Computed values

harmonic transition-state theory on RPBE//rev-vdW-DF2 gives the reaction Hdmpd* → dmpd* + H* on Ru(10-11) (Hdmpd: 2,4-dimethyl-1,3-pentadiene, dmpd: 2,4-dimethylpentadienyl) a log10 k$_{f}$(200 °C) in s⁻¹ of 8.8, a log10 k$_{f}$(300 °C) in s⁻¹ of 9.5, a log10 k$_{f}$(400 °C) in s⁻¹ of 10.0, a 300 °C reverse rate constant per site at unit coverages, log10(k/s⁻¹) of 5.4 and a log10 of the reaction probability per gas-surface collision at 300 °C of -2.7.

harmonic transition-state theory on rev-vdW-DF2 gives the dissociation of adsorbed N$_{2}$H$_{4}$ into adsorbed NH$_{2}$NH and H on O-precovered Mo(110) (8.0 O atoms per nm²) (1.12 nm² surface supercell) (remark: this method missed its lab check on clean surfaces' barriers; the barrier may be too high, as the path starts above the reactants' lowest state) a log10 k$_{f}$(200 °C) in s⁻¹ of 3.3, a log10 k$_{f}$(300 °C) in s⁻¹ of 4.8, a log10 k$_{f}$(400 °C) in s⁻¹ of 6.0 and a 300 °C reverse rate constant per site at unit coverages, log10(k/s⁻¹) of -2.2.